DFT-PBEsol gives a neutral Fe monovacancy in FeCoAl2 (space group No. 123) (32-atom supercell at +2.25% equibiaxial strain parallel to (001), pure elements as reservoirs) a formation energy of 1.20 eV.